First-principles data

Task: estimate the r2SCAN+rVV10 result for the neutral Pd self-interstitial in Pd3S4 (No. 227) (supercell size: 56 atoms).
Answer: average DOS within approximately ±0.4 eV of the Fermi level 0.407 states/eV per atom

Task: estimate the HSEsol result for a neutral N interstitial in MoPt4Si6V (No. 6) (supercell size: 24 atoms).
Answer: average DOS within approximately ±0.4 eV of the Fermi level 0.123 states/eV per atom, spin polarization near the Fermi level -5.99 %, total magnetization of the cell 0.749 μ_B and largest local magnetic moment (spin contribution) 0.661 μ_B

Q: What does DFT-PBEsol give for Cd at the Al position in Al2LaY (No. 123) (1 out of 16)?
A: The average DOS within approximately ±0.4 eV of the Fermi level is 0.546 states/eV per atom.

Q: What does HSEsol give for Cu3In2Pd4 (No. 12)?
A: The average DOS within approximately ±0.4 eV of the Fermi level is 0.260 states/eV per atom.

Task: estimate the DFT-HSE06 result for Cu at the Ru position in RhRu3 (No. 194) (1 out of 18).
Answer: average DOS within approximately ±0.4 eV of the Fermi level 0.685 states/eV per atom

Q: What does DFT-HSE06 give for SrCa2Zn2Si2 (R-3m)?
A: The average DOS within approximately ±0.4 eV of the Fermi level is 0.297 states/eV per atom.

Task: estimate the DFT-HSE06 result for a neutral W-on-Mo antisite (next to 2 Ta and 6 W) in Mo6TaW5 (No. 71) (supercell size: 24 atoms).
Answer: average DOS within approximately ±0.4 eV of the Fermi level 0.363 states/eV per atom

Q: What does DFT-r2SCAN give for vanadium at the Mn position (site 3 of 3) in La2Mn3P4Rh (No. 115) (1 out of 9)?
A: The average DOS within approximately ±0.4 eV of the Fermi level is 0.784 states/eV per atom.

Q: What does DFT-r2SCAN give for Se at the P position in Ca5P2Sb (No. 69) (1 out of 8)?
A: The average DOS within approximately ±0.4 eV of the Fermi level is 0.272 states/eV per atom.

Q: What does DFT-HSE06 give for a neutral Zr vacancy (site 4 of 4) in Hf2Zr4TiN7 (Cm) (42-atom cell)?
A: The average DOS within approximately ±0.4 eV of the Fermi level is 0.266 states/eV per atom.

Task: estimate the optB88-vdW result for a neutral Ir interstitial in Ca2IrPd3Ga4 (P-4m2) (30-atom cell).
Answer: average DOS within approximately ±0.4 eV of the Fermi level 0.407 states/eV per atom

Q: What does r2SCAN+SOC give for Ge at the Ga position (site 1 of 3) in Ca4Ga3Mg (No. 123) (1 out of 12)?
A: The average DOS within approximately ±0.4 eV of the Fermi level is 0.429 states/eV per atom.

Task: estimate the r2SCAN+SOC result for Al substituting for Si (site 1 of 2) in Nb3WSi2C6 (P3m1) (1 in 6).
Answer: average DOS within approximately ±0.4 eV of the Fermi level 0.388 states/eV per atom

Task: estimate the DFT-HSE06 result for the neutral Pt vacancy (next to 10 Mo and 2 W) in Mo8Pt3W (No. 10) (supercell size: 24 atoms).
Answer: average DOS within approximately ±0.4 eV of the Fermi level 0.713 states/eV per atom

Task: estimate the DFT-r2SCAN result for hexagonal antiperovskite Ba3NNa.
Answer: average DOS within approximately ±0.4 eV of the Fermi level 0.719 states/eV per atom

Task: estimate the vdW-DF2 result for the neutral Ti self-interstitial in F7KTi2 (No. 65) (supercell size: 30 atoms).
Answer: average DOS within approximately ±0.4 eV of the Fermi level 0.359 states/eV per atom, spin polarization near the Fermi level 86.24 %, total magnetization of the cell 8 μ_B and largest local magnetic moment (spin contribution) 1.149 μ_B

Q: What does optB88-vdW give for the neutral In vacancy in Ba2InOSr (No. 123) (supercell size: 40 atoms)?
A: The average DOS within approximately ±0.4 eV of the Fermi level is 0.595 states/eV per atom.

Task: estimate the r2SCAN+rVV10 result for N at the C position (6-fold site) in C2Cr3 (No. 63) (1 out of 12).
Answer: average DOS within approximately ±0.4 eV of the Fermi level 0.732 states/eV per atom

Task: estimate the DFT-HSE06 result for Hf at the Sc position (next to 12 Al, 1 La and 3 Sc) in Al8LaSc3 (No. 156) (1 out of 9).
Answer: average DOS within approximately ±0.4 eV of the Fermi level 0.438 states/eV per atom

Q: What does r2SCAN+SOC give for W at the Nb position in cubic perovskite BaNbO3 (1 out of 7)?
A: The average DOS within approximately ±0.4 eV of the Fermi level is 0.262 states/eV per atom.

Q: What does r2SCAN+D3(BJ)+SOC give for a neutral Pt vacancy in Sc2Pt2In (P4/mbm) (30-atom cell)?
A: The average DOS within approximately ±0.4 eV of the Fermi level is 0.603 states/eV per atom.

Q: What does DFT (LDA) give for TaPt2S2Se4 (P3m1)?
A: The average DOS within approximately ±0.4 eV of the Fermi level is 0.274 states/eV per atom.

Q: What does DFT (LDA) give for La2Pt3AuAl4 (P-4m2)?
A: The average DOS within approximately ±0.4 eV of the Fermi level is 0.696 states/eV per atom.

Task: estimate the DFT-r2SCAN result for the neutral Au vacancy (site 1 of 2) in Au3BiPd12 (No. 123) (supercell size: 32 atoms).
Answer: average DOS within approximately ±0.4 eV of the Fermi level 1.003 states/eV per atom

Task: estimate the r2SCAN+SOC result for Ag at the Pt position in Ba2Ga4PtZn3 (No. 115) (1 out of 4).
Answer: average DOS within approximately ±0.4 eV of the Fermi level 0.467 states/eV per atom

Task: estimate the DFT-HSE06 result for Ag5CaMg (No. 119).
Answer: average DOS within approximately ±0.4 eV of the Fermi level 0.291 states/eV per atom

Task: estimate the DFT-PBEsol result for P substituting for O in cubic perovskite SrFeO3 (Pm-3m) (1 in 24).
Answer: average DOS within approximately ±0.4 eV of the Fermi level 0.337 states/eV per atom, total magnetization of the cell 26.56 μ_B and largest local magnetic moment (spin contribution) 3.134 μ_B

Q: What does r2SCAN+rVV10+SOC give for a neutral H interstitial in Zr7C2N5 (C2/m) (42-atom cell)?
A: The average DOS within approximately ±0.4 eV of the Fermi level is 0.276 states/eV per atom.

Q: What does BEEF-vdW give for Y2Nb2C3 (P-1)?
A: The average DOS within approximately ±0.4 eV of the Fermi level is 0.472 states/eV per atom.

Task: estimate the DFT-PBEsol result for Cs at the Ba position in BaGeIr (No. 198) (1 out of 8).
Answer: average DOS within approximately ±0.4 eV of the Fermi level 0.612 states/eV per atom

Q: What does DFT-PBEsol give for a neutral Fe-on-Hf antisite in Fe3Hf2Mo (No. 166) (supercell size: 24 atoms) (remark: not the ground state)?
A: The average DOS within approximately ±0.4 eV of the Fermi level is 1.079 states/eV per atom, the spin polarization near the Fermi level is -24.25 %, the total magnetization of the cell is 10.34 μ_B and the largest local magnetic moment (spin contribution) is 2.554 μ_B.

Q: What does DFT-PBEsol give for AlIn2 (No. 70) (remark: doubtful)?
A: The average DOS within approximately ±0.4 eV of the Fermi level is 0.403 states/eV per atom.